First-principles data

[HSE06 hybrid DFT] AgZn5 [P-62m]: ΔH_f = 0.0 eV atom⁻¹
[r2SCAN meta-GGA] cubic AlPdHfLi [F-43m]: ΔH_f = -0.7 eV atom⁻¹
[r2SCAN meta-GGA] HfTe2 [P63mc] (remark: doubtful: it includes the strain energy of another functional's geometry): ΔH_f = -1.0 eV atom⁻¹
[PET-OMat-S (machine-learned potential)] cubic MoV₂Ti [Fm-3m]: ΔH_f = 0.0 eV atom⁻¹
[DFT-LDA] Pb3Si5 [Cm] (remark: doubtful: it includes the strain energy of another functional's geometry): ΔH_f = 0.3 eV atom⁻¹
[DFT (PBEsol)] tetragonal Pb₄YSr [I-4m2]: ΔH_f = -0.2 eV atom⁻¹
[MACE-MPA-0 (machine-learned potential)] orthorhombic AlCuTi [Imma]: ΔH_f = -0.3 eV atom⁻¹
[HSE06 hybrid DFT] orthorhombic Pd₂Sc [Fddd] (remark: doubtful: it includes the strain energy of another functional's geometry): ΔH_f = -1.0 eV atom⁻¹
[HSE06 hybrid DFT] rhombohedral NiPtIrSi₃ [R3m]: ΔH_f = -0.5 eV atom⁻¹
[HSE06 hybrid DFT] tetragonal Rh₂NbTi₅ [P-4m2] (remark: doubtful: it includes the strain energy of another functional's geometry): ΔH_f = -0.5 eV atom⁻¹
[vdW-DF2] Po3TeSe8 [P2/m]: ΔH_f = 0.0 eV atom⁻¹
[HSE06 hybrid DFT] rhombohedral GaB₃N₃P [R3m]: ΔH_f = -0.4 eV atom⁻¹
[DFT (PBEsol)] tetragonal LaSi₂TaO₈ [I-4m2]: ΔH_f = -2.9 eV atom⁻¹
[r2SCAN meta-GGA] orthorhombic Au₂CuIr₆Ta₃ [Immm]: ΔH_f = -0.4 eV atom⁻¹
[N12] orthorhombic-I ZrO2 [Pbca] (remark: doubtful: it includes the strain energy of another functional's geometry): ΔH_f = -3.4 eV atom⁻¹; vs experimental value: ZrO2 (phase not stated): formation enthalpy -1101.3 kJ/mol (298 K)
[vdW-DF3-opt2] tetragonal Zn₂Hg₂MgSe₅ [I-4m2]: ΔH_f = -0.6 eV atom⁻¹
[r2SCAN meta-GGA] tetragonal TlCs₄Cl₅ [I4]: ΔH_f = -2.0 eV atom⁻¹
[RPA@r2SCAN] cubic GaIrTiSr [F-43m] (remark: doubtful: it includes the strain energy of another functional's geometry): ΔH_f = -0.1 eV atom⁻¹
[vdW-DF3-opt2] rhombohedral magnesium thioaluminate [R-3m]: ΔH_f = -1.3 eV atom⁻¹
[DFT (PBEsol)] Pt2SiGe [Pmc21]: ΔH_f = -0.6 eV atom⁻¹
[DFT-LDA] monoclinic lanthanum dititanate [C2/m]: ΔH_f = -3.6 eV atom⁻¹
[r2SCAN meta-GGA] rhombohedral magnesium hafnate [R-3] (remark: doubtful: two programs disagree under PBEsol): ΔH_f = -3.4 eV atom⁻¹
[HSE06 hybrid DFT] Cd3ZnSeTe3 [Cm]: ΔH_f = -0.6 eV atom⁻¹
[DFT-LDA] tetragonal Al₃Ni₄Ta₂Ge₃ [I4/mmm] (remark: doubtful: it includes the strain energy of another functional's geometry): ΔH_f = -0.3 eV atom⁻¹
[DFT-LDA] hexagonal Na₂Rb₄PAs [P-6m2]: ΔH_f = -0.3 eV atom⁻¹
[optPBE-vdW] monoclinic Hg₆SeSTe₄ [C2]: ΔH_f = -0.1 eV atom⁻¹
[DFT (PBEsol)] LiNi2AsP [Cmcm]: ΔH_f = -0.5 eV atom⁻¹
[r2SCAN meta-GGA] tetragonal Cu₂AgSbTe₄ [I-42m]: ΔH_f = -0.1 eV atom⁻¹
[PET-MAD-S 1.6 (machine-learned potential)] orthorhombic Na₃FrI₄ [Cmmm]: ΔH_f = -1.6 eV atom⁻¹
[PET-OMat-S (machine-learned potential)] Gd3Te2Se [P-3m1] (remark: not the ground state): ΔH_f = -1.6 eV atom⁻¹
[r2SCAN meta-GGA] FeCo5Te6 [R-3]: ΔH_f = 0.1 eV atom⁻¹
[PET-OMat-S (machine-learned potential)] monoclinic AgCrTe₄ [P2/m] (remark: not the ground state): ΔH_f = -0.1 eV atom⁻¹